According to MACE-MPA-0+D3(BJ) (machine-learned potential), NiZr₂S₄ (space group Cm) has a ΔH_f of -1.48 eV per atom. According to HSE, V2CuRuNi2Ga2 (space group C222) has a ΔH_f of -0.28 eV per atom. According to PET-OMat-S (machine-learned potential), Hg₄SSe₂Te (space group I-42m) has a ΔH_f of -0.16 eV per atom. At the HSE level, CaFe2SiP (space group I4mm) shows a ΔH_f of -0.16 eV per atom. At the RPA@r2SCAN level, Mo5WH6 (space group P-62m) shows a ΔH_f of 0.08 eV per atom. According to HSE, PtPdRuTi (space group Pmmm) (remark: doubtful: it includes the strain energy of another functional's geometry) has a ΔH_f of -0.66 eV per atom. At the r2SCAN+rVV10 level, GaZn₂NO₂ (space group Cmc2₁) shows a ΔH_f of -1.34 eV per atom. At the AM05 level, MgTiIrPt (space group I-4m2) (remark: doubtful: it includes the strain energy of another functional's geometry) shows a ΔH_f of -0.75 eV per atom. At the DFT-LDA level, CaAu2AgZn2 (space group P-3m1) shows a ΔH_f of -0.44 eV per atom. According to HSE, Co₈Mo (space group I4/mmm) has a ΔH_f of -0.01 eV per atom. According to GGA-PBEsol, CdSnSe2 (space group P4/mmm) has a ΔH_f of -0.46 eV per atom. At the rev-vdW-DF2 level, NbNi3 (space group Pm-3n) shows a ΔH_f of -0.26 eV per atom. In the lab, NbNi3 (δ) shows a formation enthalpy of -0.33 eV/atom. According to optB88-vdW, In₃CuNi₂ (space group Cmmm) has a ΔH_f of -0.13 eV per atom. According to r2SCAN+SOC, TiPtAg (space group P4/nmm) has a ΔH_f of -0.55 eV per atom. At the r²SCAN level, TiLaN₂ (space group R-3m) shows a ΔH_f of -1.55 eV per atom. At the GGA-PBEsol level, Na₂RbKS₂ (space group P4mm) shows a ΔH_f of -1.09 eV per atom. According to GGA-PBEsol, Al₃Ga₂As₃Sb₂ (space group Imm2) has a ΔH_f of -0.24 eV per atom. At the HSE level, AlTi₄C₂As (space group P-6m2) (remark: doubtful: it includes the strain energy of another functional's geometry) shows a ΔH_f of -0.93 eV per atom. According to AM05, SrCaLi (space group P4/nmm) has a ΔH_f of 0.04 eV per atom. At the RPA@r2SCAN level, SbAlO₃ (space group Pm-3m) shows a ΔH_f of -2.03 eV per atom. According to optB86b-vdW, Ru₅NiNb₄Ti₂ (space group I4/mmm) (remark: doubtful: it includes the strain energy of another functional's geometry) has a ΔH_f of -0.34 eV per atom. At the AM05 level, AlSc₂YN₄ (space group Pm) (remark: doubtful: it includes the strain energy of another functional's geometry) shows a ΔH_f of -1.72 eV per atom. At the PET-MAD-S 1.6 (machine-learned potential) level, MgZnTe2 (space group I-42d) shows a ΔH_f of -0.83 eV per atom. According to N12, Al₃InSc₄N₈ (space group R3m) has a ΔH_f of -1.17 eV per atom.